Computed values

C_O near the a-Al2O3/a-InGa3Zn2O8 interface, at a depth of 1.8 Å in amorphous InGa3Zn2O8 from interface 1 by r2SCAN meta-GGA (remark: one site in one model; shallow levels aren't counted; includes a wider rearrangement of the stack; its depth differs with its charge) => most stable charge state over the full EF range of the a-InGa3Zn2O8 bandgap 6 e